First-principles data

Task: estimate the r2SCAN result for an O atom (bonded to 1 In, 1 Ga and 2 Zn; 3.43 Å from the defect) at interstitial H (charge -1; as H on metal; nearest metals Ga at 1.6 Å, In at 2.1 Å, In at 2.7 Å, Zn at 3.3 Å and In at 3.4 Å) in amorphous InGaZnO4 (remark: such values missed their lab check; a learned potential made the glass; usually not the lowest form at this charge).
Answer: oxygen-17 quadrupolar coupling C_Q -3.29 MHz and asymmetry parameter η of the electric field gradient tensor 0.46

Task: estimate the rev-vdW-DF2 result for parallel-stacked bilayer MoS$_{2}$ along the AbA BcB → AbA CaC sliding path (under a vertical pressure of 0.5 GPa, sites lettered from the bottom, anions in capitals) (remark: the same calculation in r2SCAN+rVV10 missed its lab check; sensitive to the choice of valence shells).
Answer: shear domain wall width (Frenkel-Kontorova model) 3.51 nm

Q: What does r²SCAN+rVV10 give for a freestanding (210)-oriented antipolar Pbca HfO$_{2}$ thin film with a thickness of 3 cation layers (indexed on a 10.0 × 5.2 × 5.0 Å cell, bare) (remark: not checked against measurements; it may have no barrier to the lower form; only metastable)?
A: The surface energy σ (mean of both faces) is 2.3 J/m², the energy with respect to the bulk monoclinic (P21/c) phase is 1740.2 meV per cation, the E$_{rel}$ with respect to the lowest minimum located for this film is 222 meV per cation and the absolute vacuum-level difference between the two surfaces is 0.03 eV.

Task: estimate the CCSD(T)//PBE0-D3(BJ) result for the gas-phase reaction GaCl2Br → GaClBr + Cl (remark: not checked against measurements).
Answer: BDE at 298 K 399.5 kJ mol⁻¹

Task: estimate the r²SCAN+rVV10 result for initially bare GaAs(110), after adsorbing 8.9 HF per nm² (1.35 nm² cell) (remark: this method missed its lab check on level shifts).
Answer: E$_{VBM}$ − E$_{vac}$ for the upper half of the slab -6.20 eV and conduction band minimum of the slab's upper half relative to vacuum -4.63 eV

Q: What does r2SCAN give for an O vacancy with added N near the interface of monoclinic HfO2(001) on amorphous SiO2 (0.2 Å into the monoclinic HfO2 from interface 1) (remark: one site in one model; not checked against measurements)?
A: The energy released on binding a free N atom, with the defect in charge state 0 both before and after is 5.60 eV, the energy released on binding a free N atom, with the defect in charge state -1 both before and after is 8.63 eV and the binding energy (positive if bound) relative to a free N atom (Fermi level at the CBM of monoclinic HfO2) is 8.63 eV.

Task: estimate the rev-vdW-DF2//r²SCAN+rVV10 result for the reaction [C4H12NSi]* + Ru(PhEt)(Et-chd) → [C4H12NSi]Ru(PhEt)* + Et-chd (Ru(PhEt)(Et-chd) = (1-ethyl-1,4-cyclohexadiene)(ethylbenzene)ruthenium) at a full inhibitor layer of bis(dimethylamino)dimethylsilane (bound by SiMe2(NMe2)2 + H* → SiC4H12N* + C2H7N; 2.1 per nm²) on a-SiO$_{2}$ with an OH site density of 4.1 sites/nm² (1.45 nm² cell) (remark: not checked against measurements; one patch of a glass that a learned potential made; the separated products may be too high; the slab has a lower form).
Answer: reaction energy between isolated reactants and isolated products 2.17 eV

Task: estimate the detailed balance with unit sticking on r²SCAN+rVV10//rev-vdW-DF2 result for Ni(CH$_{2}$CHCH$_{2}$)$_{2}$/NiSi(111) with mixed Ni/Si termination (remark: the same calculation in rev-vdW-DF2 missed its lab check on binding energies).
Answer: common logarithm of the desorption rate coefficient k$_{des}$ in s⁻¹ at 200 °C -18.9, common logarithm of the desorption rate coefficient k$_{des}$ in s⁻¹ at 300 °C -12.5 and common logarithm of the desorption rate coefficient k$_{des}$ in s⁻¹ at 400 °C -7.9